HfO2/SiO2/Si(001), Si atom (bonded to 1 H at 1.46 Å and 3 O at 1.61 to 1.62 Å; bonded to the added H; 2.9 Å into the amorphous SiO2 from the SiO2/HfO2 interface nearest the channel's upper face) at interstitial H (charge -1; 2.2 Å into the amorphous SiO2 from the Si/SiO2 interface at the channel's upper face) in a stack / HSE06 ΔSCF (remark: atoms' shifts narrowly missed their lab check; one small model of the interface; includes a wider rearrangement of the stack; the frozen core made Si's shifts 12% too large in test molecules) / defect-induced shift in the Si 2p binding energy of the same atom: -0.40 eV
SiO2 on Si(110), Si atom (bonded to 4 Si at 2.35 to 2.37 Å; 3.3 Å from the defect's centre; 4.6 Å into the Si from the interface) at interstitial H (charge +1; 1.4 Å into the Si from the interface) in a stack / r2SCAN ΔSCF on HSE06 geometries (remark: atoms' shifts narrowly missed their lab check; one small model of the interface; the frozen core made Si's shifts 12% too large in test molecules) / Si 2p core-level binding-energy shift ΔE_B from the average peak position inside the pristine silicon: 0.56 eV
SiO2 on the polar faces of 4H-SiC, Si atom (bonded to 1 O at 1.69 Å, 1 H at 1.72 Å and 3 C at 1.90 to 1.91 Å; bonded to the added H; 0.8 Å into the 4H-SiC from the interface at the Si face (0001) of 4H-SiC) at interstitial H (charge -1; 2.5 Å into the 4H-SiC from the interface at the Si face (0001) of 4H-SiC) in a stack / r2SCAN ΔSCF on HSE06 geometries (remark: atoms' shifts narrowly missed their lab check; one small model of the interface; the frozen core made Si's shifts 12% too large in test molecules) / defect-induced shift in the Si 2p binding energy of the same atom: -0.83 eV
GaN with Si3N4 films on its polar faces, Si atom (bonded to 4 N at 1.69 to 1.74 Å; 5.0 Å into the amorphous Si3N4 from the interface at the N face (000-1) of GaN) in a stack / HSE06 ΔSCF (remark: atoms' shifts narrowly missed their lab check; one small model of the interface; the frozen core made Si's shifts 12% too large in test molecules) / Si 2p core-electron binding energy shift (ΔCEBE), with the a-Si3N4 interior average set to zero: -0.47 eV
Si3N4 capped with SiO2, Si atom (bonded to 1 O at 1.65 Å and 3 N at 1.65 to 1.75 Å; 1.6 Å from the defect's centre; 0.3 Å into the amorphous SiO2 from the interface) at an O vacancy (charge 0; 1.4 Å into the amorphous SiO2 from the interface) in a stack / HSE06 ΔSCF (remark: atoms' shifts narrowly missed their lab check; one small model of the interface; atoms move off their sites; the frozen core made Si's shifts 12% too large in test molecules; includes this model's interface dipole) / Si 2p BE shift (reference: mean peak position inside the amorphous Si3N4, defect absent): -0.40 eV
α-quartz SiO2 (P3221), As on Si's site next to interstitial O, charge -1, atom: Si with 5 O at 1.67 to 1.87 Å, 1.7 Å from the defect / r2SCAN ΔSCF (remark: such values missed their lab check; the frozen core may make Si's shifts 10 to 20% too large) / Si 2p binding energy shift with respect to the pristine bulk: -1.55 eV / initial-state term of ΔE_B(Si 2p) (defective minus perfect crystal): -1.25 eV / screening contribution to the Si 2p binding-energy shift with respect to the pristine crystal: -0.30 eV
4H-silicon carbide, nearest-neighbor N_C–V_C pair, 4H polytype, charge -1, on the C site with 4 Si at 1.89 Å and the C site with 4 Si at 1.88 to 1.90 Å, atom: Si with 2 C at 2.15 to 2.16 Å, 3 Si at 2.32 to 2.42 Å and 1 N at 2.67 Å, 1.1 Å from the defect / HSE06 ΔSCF on r2SCAN geometries (remark: such values missed their lab check; the frozen core may make Si's shifts 10 to 20% too large) / Si 2p BE shift referenced to the same crystallographic site in the pristine host: -1.28 eV / Si 2p binding energy minus its site-averaged value in the defect-free lattice: -1.26 eV
beta-Si3N4 (P63/m), O on N's site next to P on Si's site, charge -2, on the N site with 3 Si at 1.73 Å, atom: Si with 1 O at 1.63 Å and 3 N at 1.73 to 1.75 Å, 1.6 Å from the defect / r2SCAN ΔSCF (remark: such values missed their lab check; the frozen core may make Si's shifts 10 to 20% too large) / Si 2p binding energy shift with respect to the pristine bulk: -0.49 eV / initial-state term of ΔE_B(Si 2p) (defective minus perfect crystal): -0.61 eV / screening contribution to the Si 2p binding-energy shift with respect to the pristine crystal: 0.12 eV